Compound	Case	Method	Remark	Binding energy offset of the nickel 2p3/2 photoemission peak from the substrate's own peak [eV]
bare NiSi (010) substrate (Pnma axes, b < a, c)	surface Ni atom (bonded to H and 4 Si, and to Si of the adsorbate; 0.2 Å above the adsorbate-free surface's top heavy atom) beside intact adsorbed SiH2(NMe2)2, areal coverage of 0.89 per square nanometer	PBEsol ΔSCF on r²SCAN+rVV10 geometries	its lab check passed, but had no case like this; the thin slab distorts; the surface is metastable, as it has a lower form	-0.04